DFT results

| crystal | case | theory | remark | C_Q (e²qQ/h) of ¹⁷O [MHz] |
|---|---|---|---|---|
| amorphous multicomponent oxide with In, Ga and Zn cations in a mole ratio of 4:2:3 | O atom (bonded to 2 In and 2 Zn; 2.91 Å from the defect) at an O vacancy (charge 0; the missing O was bonded to 1 In, 1 Ga and 1 Zn; nearest metals Ga at 1.6 Å, Zn at 1.7 Å, In at 2.3 Å, In at 3.0 Å and Zn at 3.1 Å) | LAK on r²SCAN geometries | such values missed their lab check; a learned potential made the glass | 2.92 |
| amorphous-phase InGaZnO4 | O atom (bonded to 2 Ga and 2 Zn; 3.62 Å from the defect) at interstitial H (charge -1; as H on metal; nearest metals Zn at 1.7 Å, In at 2.1 Å, Zn at 2.9 Å, Ga at 3.0 Å and In at 3.2 Å) | LAK on r²SCAN geometries | such values missed their lab check; a learned potential made the glass; usually not the lowest form at this charge; includes a lasting rearrangement of the glass | 2.39 |
| a-In-Zn-O (cation ratio In:Zn = 1:1) | O atom (bonded to 3 In and 1 Zn at 1.95 to 2.28 Å), defect-free, quenched sample 1 | HSE06 on r²SCAN geometries | such values missed their lab check; a learned potential made the glass | 2.23 |